Calculated properties

SiMe3(NMe2) adsorbed on AlN(10-10), with one OH on each top Al and one H on each top N, coverage 1.08 per nm², intact | RPBE-D3//r2SCAN+rVV10 (remark: not checked against measurements; the surface is metastable, as it has a lower form) | adsorption energy (negative if bound): -0.72 eV
TiSi2(131) surface step NH3(ad) → NH2(ad) + H(ad) (Strukturbericht C54, Si/Ti-terminated, cell edges a < b < c) | rev-vdW-DF2 | TS N···H distance (bond cleavage): 1.54 Å | magnitude of the imaginary frequency at the transition state in the rigid-slab approximation: 1057 cm^-1 | net adsorbate charge at the transition state from Bader analysis: -0.49 e | ZPE correction to Ea,fwd: -0.22 eV
hydroxylated wurtzite ZnO(0001) (5.6 bridging OH/nm²), C atom (in C4H9O; bonded to 3 H and C; one of 3 alike) of the adsorbed product of the step OH* + tBuOH → OtBu* + H2O, coverage 0.92 per nm² | r2SCAN on r2SCAN+rVV10 geometries (remark: the slab has an unscreened polarization field; the product may have lower forms) | Bader atomic charge q(C) in the electronic ground state: 0.02 e | Q_Bader of C (final state, incl. core-hole charge): -1.12 e | Bader electrons gained by the adsorbate upon core-hole creation (overestimates the charge transfer): 0.14 | spread of initial-state C 1s binding-energy shifts over like sites (maximum minus minimum): 0.05 eV
zinc-blende InP (F-43m), Al migration by the interstitial mechanism, path: the lowest for long-range travel, charge +1 | hybrid DFT (HSE06) (remark: a rival form or path lies close; the same calculation in r2SCAN missed its lab check) | ΔP_min, lowest principal value of the transition-state elastic dipole tensor less the orientational average of the ground-state one (P > 0 for expansion): -5.4 eV | ΔP2 (ΔP1 ≤ ΔP2 ≤ ΔP3), principal values of the saddle-point elastic dipole minus the orientation-averaged ground-state dipole, positive = expansive: -5.4 eV | highest principal value of the activation elastic dipole tensor (saddle point minus orientation-averaged ground state, positive for expansion): 4.5 eV
amorphous In-Ga-Zn oxide (In:Ga:Zn = 2:1:3), O atom (bonded to 1 In, 1 Ga and 1 Zn; to 2 In and 2 Zn without the defect; 2.69 Å from the defect) at an O vacancy (charge +2; the missing O was bonded to 1 Ga and 2 Zn; nearest metals Zn at 2.0 Å, Ga at 2.4 Å, Zn at 2.7 Å, Zn at 2.8 Å and Ga at 3.3 Å) | LAK on r2SCAN geometries (remark: such values missed their lab check; a learned potential made the glass; includes a lasting rearrangement of the glass) | C_Q(¹⁷O): 4.17 MHz
amorphous 2:1:2 indium-gallium-zinc oxide, Zn atom (bonded to 4 O at 1.92 to 2.05 Å), defect-free, quenched sample 7 | DFT (r2SCAN) (remark: such values missed their lab check; a learned potential made the glass) | ⁶⁷Zn quadrupole coupling constant (C_Q): 23.9 MHz | asymmetry parameter η of the electric field gradient tensor: 0.28
Ga monomer on bare InAs(110) | r2SCAN+rVV10 (remark: this method missed its lab check on barriers) | lowest hopping diffusion barrier: 0.212 eV | activation energy for adatom hopping in the second easiest direction: 0.468 eV
gas-phase ion-pair formation e⁻ + SnCl2(NMe2) → SnCl2⁻ + NMe2⁺ (rearranged) + e⁻ | ωB97M-V//ωB97X-D3(BJ) (remark: not checked against measurements) | 0 K thermochemical limit for the reaction: 5.19 eV